Calculations on C10H8N2 (space group P21/c) with r2SCAN+D3(BJ) yield a formation enthalpy of 0.09 eV per atom.
With HSE06, we obtain for Ba2ZnO2Cl2 (space group C2/m) a formation enthalpy of -2.40 eV per atom.
With PBEsol, we obtain for Ba2Au3Al4As (space group P-4m2) a formation enthalpy of -0.62 eV per atom.
Calculations on Ge3Si2C (space group P3m1) with r2SCAN yield a formation enthalpy of 0.40 eV per atom.